DFT results

When W(CO)$_5$ adsorbed on the W(110) surface is calculated with r2SCAN+rVV10//rev-vdW-DF2 (remark: the same calculation in rev-vdW-DF2 missed its lab check), the formation energy taking W(s), CH$_4$(g), H$_2$O(g) and H$_2$(g) as the reference states is 5.40 eV. We ran r2SCAN ΔSCF on a Zn atom (neighbours O at 1.89, 1.99 and 2.00 Å; H at 1.63 Å; nearest metal Zn at 2.77 Å; 1.63 Å from the defect) at interstitial H (charge -1; as H on metal; nearest metals Zn at 1.6 Å, Zn at 1.7 Å, Zn at 2.5 Å, Zn at 2.9 Å and Zn at 3.1 Å) in low-density amorphous structure of InGaZnO$_4$ at 5.53 grams per cubic centimetre (remark: not checked against measurements; a learned potential made the glass; usually not the lowest form at this charge; includes a lasting rearrangement of the glass; without the cell's charged background, about 0.2 eV higher per unit of positive charge) and found that its Zn 2p chemical shift in binding energy, referenced to the average of all Zn sites in the defect-free film is 0.14 eV. When the ligand transfer O* + SF4 → O-SF3* + F*, which hands F to a top Al atom (originally bonded to 3 O) on adsorbate-free amorphous Al$_2$O$_3$ (lateral cell area of 1.11 nm²) is calculated with r2SCAN+rVV10 (remark: not checked against measurements; a ligand has nearly transferred in the adsorbed state; one patch of a glass that a learned potential made), the adsorption energy E$_{ads}$ prior to reaction, with negative values for exothermic adsorption is -1.25 eV. When the reaction [C2H2N3]* + HfCl4 → Cl* + [C2H2N3]HfCl3* at a full inhibitor layer of 1,2,4-triazole (bound by triazole → C2H2N3* + ½ H2; 5.4 per nm²) on clean Cu(111) (lateral cell area: 1.48 nm²) is calculated with optB88-vdW//r2SCAN+rVV10 (remark: not checked against measurements), the ΔE$_{rxn}$ (separated reactants → adsorbed products) is -1.05 eV. When Mo(CO)6 adsorbed on a full inhibitor layer of acetic acid (bound by AcOH + OH* → C2H3O2* + H2O; 3.4 per nm²), less one molecule per cell, on amorphous SiO$_2$ film surface with an areal OH density of 4.1/nm² (lateral cell area: 1.45 nm²) is calculated with transition-state theory on ωB97M-V//r2SCAN+rVV10 (remark: not checked against measurements; one patch of a glass that a learned potential made; the slab has a lower form; with estimated vibrations), the activation energy for molecular desorption from the Arrhenius equation at 250 °C is 0.57 eV, the log10 of the rate constant for non-dissociative desorption in s⁻¹ at 150 °C is 9.6, the log10 of the rate constant for non-dissociative desorption in s⁻¹ at 250 °C is 10.9 and the log10 of the rate constant for non-dissociative desorption in s⁻¹ at 350 °C is 11.8. We ran r2SCAN meta-GGA on an O atom (bonded to 2 In and 1 Ga at 1.85 to 2.12 Å) in amorphous 4:1:1 indium-gallium-zinc oxide (quenched sample no. 1, free of defects) (remark: such values missed their lab check; a learned potential made the glass) and found that its ¹⁷O QCC (C_Q) is 3.84 MHz and its quadrupolar asymmetry parameter η$_Q$ is 0.41. When N occupying the oxygen site in amorphous 3:2:1 In-Ga-Zn oxide (O site, original bond lengths Ga–O 1.89 Å, Zn–O 1.94 Å, In–O 2.18 and 2.49 Å, E$_F$ at the CBM, referenced to ½N$_2$ and ½O$_2$) is calculated with HISS (remark: a learned potential made the glass; not checked against measurements, and a related check on crystals missed; one site in one model), the formation energy in charge state +1 is 6.47 eV and the formation energy in charge state -1 is 3.62 eV. When an O atom (bonded to 4 In; 3.11 Å from the defect) at an O vacancy (charge +2; the missing O was bonded to 3 In; nearest metals In at 2.1 Å, In at 2.1 Å, In at 2.3 Å, In at 3.5 Å and In at 3.6 Å) in amorphous-phase In$_2$O$_3$ is calculated with LAK on r2SCAN geometries (remark: such values missed their lab check; a learned potential made the glass; includes a lasting rearrangement of the glass; the sign means little, as η is near 1), the ¹⁷O QCC (C_Q) is -1.69 MHz. When gaseous c-C4HF7 (name: heptafluorocyclobutane) is calculated with ωB97M-V//ωB97X-D3(BJ) (remark: not checked against measurements), the adiabatic IE with rearrangement upon ionization is 11.02 eV, the EA (adiabatic, highly elongated anion geometry) is 0.35 eV and the VDE (pronounced bond lengthening in the anion) is 3.11 eV. When polar Pca2₁ Hf$_{0.5}$Zr$_{0.5}$O$_2$ containing Gd on 12.5% of cation sites together with compensating O-site vacancies on 3.12% of O sites (stress-free, Hf$_{14}$Zr$_{14}$Gd$_4$O$_{62}$ SQS supercell, one configuration) is calculated with r2SCAN+rVV10 (remark: not checked against measurements), the K$_{VRH}$ is 207 GPa and the shear modulus G (VRH) is 90 GPa. When Al_i at the Lomer dislocation in elemental silicon (Si) (space group Fd$\bar{3}$m) (Burgers vector 1/2⟨110⟩, line along ⟨110⟩, glide plane (001), core structure: 5/7 ring, one defect per 15.4 Å of line) is calculated with HSE06 on r2SCAN geometries (remark: the same calculation in r2SCAN missed its lab check; the crystal between the cell's cores is strongly sheared), the defect–dislocation interaction energy at E$_F$ = E$_g$/2 above the VBM, attraction counted as positive, charge -1 at the core and +1 in bulk is 1.45 eV and the defect–dislocation interaction energy at defect charge q = +1, with attraction counted as positive is 1.26 eV. We ran ωB97M-V/SMD//B3LYP-D4 on the intermediate in the aqueous oxidation of the Si-H bond of Si(OSiH3)3-H (a cluster model of silicon's native oxide) by peracetic acid (3 further explicit waters, etchant at 1 mol/L, multistep oxidation; at this point: adduct) and found that its Wiberg index of the scissile Si–H bond to the leaving group is 0.80, its IAO charge on the central Si atom is 1.60 e and its IAO atomic charge on the departing H atom is -0.22 e. When one Nb atom on substrate-free monolayer 1H-WS$_2$ with a W-centred vacancy including three of its first-shell S atoms (cut from the top face) (at the site where it settles coming from above) is calculated with r2SCAN+rVV10, the Bader charge on the Nb atom is 1.27 e, the Hirshfeld spin moment of Nb is 0.14 Bohr magnetons, the total magnetic moment is 1 Bohr magnetons, the minimum Nb–S separation is 2.44 Å and the minimum Nb–W separation is 2.69 Å. When the gas-phase reaction SiMe3Et → SiHMe3 + C2H4 is calculated with transition-state theory on ωB97M(2)//PBE0-D3(BJ) (remark: not checked against measurements), the log10 of the high-pressure-limit rate constant in s⁻¹ at 200 °C is -29.9, the log10 of the high-pressure-limit rate constant in s⁻¹ at 300 °C is -22.4 and the log10 of the high-pressure-limit rate constant in s⁻¹ at 400 °C is -17.1. When an isolated [010] wire in vacuum, 0.8 nm in diameter, of nickel monosilicide (NiSi) (space group Pnma) (14-atom Ni$_7$Si$_7$ repeat unit) is calculated with PBEsol on rescaled r2SCAN geometries (remark: not checked against measurements; partly reconstructed from the ideal cut), the excess energy with respect to bulk at 0 K is 0.814 eV per atom and the excess energy per unit nominal surface area at 0 K is 2.19 J/m^2. We ran rev-vdW-DF2 on *SiH$_3$Cl → *SiH$_3$ + *Cl over Mo(110) (remark: it probably has a faster way to split; the saddle is mainly another motion than the bond's breaking) and found that its stretched Si-Cl bond length in the TS geometry (bond breaking) is 2.11 Å, its abs(ν$_{imag}$) at the TS, rigid slab is 74 cm⁻¹, its net atomic Bader charges summed over the adsorbate in the transition state is -0.66 e and its zero-point energy contribution to the forward activation barrier is 0.01 eV. We ran binary-encounter-Bethe (BEB) theory on Hartree-Fock orbitals with an ωB97M-V threshold on gaseous GaF2(NH2) (name: amidodifluorogallium) (remark: not checked against measurements) and found that its electron-impact ionization rate constant (Maxwellian EEDF, T$_e$ = 2 eV) is 6.1e-17 m³/s, its electron-impact ionization rate constant (Maxwellian EEDF, T$_e$ = 3 eV) is 6e-16 m³/s, its electron-impact ionization rate constant (Maxwellian EEDF, T$_e$ = 5 eV) is 4.9e-15 m³/s and its electron-impact ionization rate constant (Maxwellian EEDF, T$_e$ = 10 eV) is 3.2e-14 m³/s. We ran r2SCAN+rVV10 on polar Pca2₁ HfO$_2$ containing Sr on 6.25% of cation sites together with compensating O-site vacancies on 3.12% of O sites ((111) layer strained biaxially by -2%, random alloy modelled by a single Hf$_{30}$Sr$_2$O$_{62}$ SQS, no domain walls, long axis as 1 and polarization direction as 3, fluorite taken as the nonpolar reference) (remark: not checked against measurements) and found that its effective d$_{33}$ of a film clamped by its substrate, along the film normal is -6.68 pm/V. When the reaction [C2H3O2]* + MoO2Cl2 → Cl* + [C2H3O2]MoO2Cl* at a full inhibitor layer of acetic acid (bound by AcOH + OH* → C2H3O2* + H2O; 4.5 per nm²), less one molecule per cell, on hydroxylated monoclinic ZrO$_2$($\bar{1}$11) facet bearing 4.5 bridging OH groups per square nanometer (lateral cell area: 1.33 nm²) is calculated with optB88-vdW//r2SCAN+rVV10 (remark: not checked against measurements; from a constrained structure, not a true saddle; the constraint may raise the top), the transition-state energy relative to the separated reactants is -0.25 eV and the activation barrier from the adsorbed state is 1.66 eV. We ran rev-vdW-DF2 on the reaction CoH(PF3)4(g) + 2 Al(CH3)2Cl(g) → CoAl(s) + Al(CH3)Cl2(g) + 4 PF3(g) + 2 CH3(g) + CH4(g) (remark: this method missed its lab check, putting depositions too far uphill) and found that its reaction energy without zero-point or thermal corrections is 3.98 eV, its Δ$_r$G at 200 °C, p$_i$ = 1 bar for every gas is 0.24 eV, its Δ$_r$G at 300 °C, p$_i$ = 1 bar for every gas is -0.46 eV and its Δ$_r$G at 400 °C, p$_i$ = 1 bar for every gas is -1.15 eV. We ran HISS on a-Ga-Zn-O (Ga:Zn = 1:5) containing an O_i defect (at a site where it relaxes in charge state 0 to a peroxide ion, with O–Zn bonds of 1.93 and 2.08 Å on one O and 1.94 and 1.98 Å on the other) (remark: a learned potential made the glass; not checked against measurements, and a related check on crystals missed; a single hole may be bound too weakly; one site in one model; a lower form of another sort isn't counted) and found that its E$_{CBM}$ - E(0/-1) is 0.82 eV and its E(0/-1) - E$_{VBM}$ is 2.57 eV. When the gas-phase reaction In(dmp)3 → In(dmp)2 + dmp (dmp: 3-dimethylaminopropyl) is calculated with ωB97M(2)//PBE0-D3(BJ) (remark: not checked against measurements), the bond dissociation enthalpy, ΔH_298 is 276.3 kJ mol⁻¹. We ran PBE0-D3(BJ) on r2SCAN+rVV10 geometries on the reaction Si-CH3 + CH3OH → Si-OCH3 + CH4 of one molecule with one Si-CH3 bond in OSG (SiCOH) with two methyl groups per three Si atoms (modeled as Si$_{27}$C$_{18}$O$_{45}$H$_{54}$) (one bond selected for low E$_{TS}$, r = 1.83 Å, θ(Si–C–X) = 111°/111°/111°, nearest neighbors of attacked Si: 3 O and 1 C, of leaving C: 3 H and 1 Si) (remark: not checked against measurements; the glass is a bond-switching model) and found that its E(pre-reaction complex) − E(empty glass) − E(free molecule) is -0.50 eV. We ran r2SCAN+rVV10 on a short-circuited Al(111)/wurtzite Al$_{0.67}$Sc$_{0.33}$N(0001)/Al(111) capacitor (8 cation planes thick, ordered alloy with zigzag chains of the rarer cation, fcc Al strained to fit the film, abrupt single-domain model, with 1 N removed and 1 O added for each outermost cation at its top interface, polarized away from the top interface, at the interface that the polarization points toward) (remark: not checked against measurements) and found that its 2D density of Al_film–Al_electrode contact pairs is 3.6 per nm², its shortest Al(film)–Al(electrode) distance is 2.73 Å, its ⟨d⟩ of Al(film)–Al(electrode) contacts is 2.73 Å, its number of contacts from film Sc to electrode Al, normalized by interface area is 10.9 per nm², its minimum distance between Sc in the film and Al in the electrode is 3.06 Å and its average Sc(film)–Al(electrode) contact distance is 3.11 Å. We ran optB88-vdW//rev-vdW-DF2 on the (111) surface of Mo3Al (space group Pm-3n) (outer planes as cut: Al/Mo3/Al/Mo3 at depths of 0.0/0.7/1.4/2.1 Å) (remark: not checked against measurements) and found that its surface energy γ (at mid-range chemical potentials) is 2.99 J/m^2. We ran optB88-vdW//rev-vdW-DF2 on the reaction Ti(Cp)* → Ti* + (Cp)* on Al-terminated γ-TiAl(110) (remark: this method puts whole depositions too far uphill) and found that its reaction energy with each species adsorbed separately is 2.08 eV. We ran rev-vdW-DF2 on the band of the Hf-O stretch of OH bonded to Hf (mixed with the motion of the slab's own bonds; torsion of OH bonded to Hf; one mode per cell) at the reacting site before the step O-H* + HfCl4 → O-HfCl3* + HCl on hydroxylated monoclinic HfO$_2$($\bar{1}$11) slab carrying 2.3 bridging and 2.3 terminal OH groups per square nanometer (lateral cell size 1.3 nm²) (remark: such values missed their lab check in r2SCAN+rVV10; less sure, as it couples to atoms that were held) and found that its harmonic vibrational wavenumber ν̃ is 527 cm⁻¹. We ran HSE06 on r2SCAN geometries on an O atom (bonded to 1 In and 2 Ga; 3.09 Å from the defect) at an O vacancy (charge +2; the missing O was bonded to 1 In and 2 Ga; nearest metals Ga at 2.6 Å, In at 2.7 Å, Ga at 3.1 Å, Ga at 3.3 Å and Zn at 3.4 Å) in amorphous 1:4:1 indium-gallium-zinc oxide (remark: such values missed their lab check; a learned potential made the glass; includes a lasting rearrangement of the glass) and found that its ¹⁷O QCC (C_Q) is 6.41 MHz. We ran ωB97X-D3(BJ) on gaseous SnMeCl⁻ (doublet, anion of: chloro(methyl)tin) and found that its Hirshfeld charge of the tin atom is -0.24 e, its methyl ligand Hirshfeld charge q(Me) is -0.32 e, its Hirshfeld charge of the chlorine atom is -0.45 e, its Hirshfeld ρ$_s$(Sn) is 0.88, its spin population on the CH₃ ligand from Hirshfeld analysis is 0.07 and its Hirshfeld ρ$_s$(Cl) is 0.05. We ran DFT (PBEsol) on tetragonal Hf$_{0.25}$Zr$_{0.75}$O$_2$ (P42/nmc) (stress-free, Zr$_{24}$Hf$_8$O$_{64}$ SQS supercell, one configuration) (remark: the same calculation in r2SCAN+rVV10 missed its lab check) and found that its energy relative to the polar o-phase (Pca2_1) is 38.2 meV per formula unit. When an extra Sr atom in amorphous Si3N4 (charge +2, Fermi level at mid-gap, mean over cells' lowest sites) is calculated with DD-PBE0 on r2SCAN geometries (remark: not checked against measurements; a learned potential made the glass; the guest binds to a flaw of the glass in some cells), the E$_{sol}$ vs. isolated Sr atom is -2.95 eV. When a Zn-on-Be substitution in bromellite (beryllium monoxide) (q = -2, defect density 1×10²⁰ cm⁻³, without phonon-carrier scattering, orientational average) is calculated with HSE06 (partly with r2SCAN force constants) + T-matrix and Boltzmann transport (remark: the same calculation in r2SCAN missed its lab check on dopants that give free carriers; the defect's scattering is probably a little low), the lattice thermal conductivity κ$_L$ at 300 K for a boundary mean free path of 20 nm is 35.7 W m-1 K-1, the lattice thermal conductivity κ$_L$ at 300 K for a boundary mean free path of 100 nm is 62.7 W m-1 K-1 and the lattice thermal conductivity κ$_L$ at 300 K for a boundary mean free path of 1000 nm is 86.6 W m-1 K-1.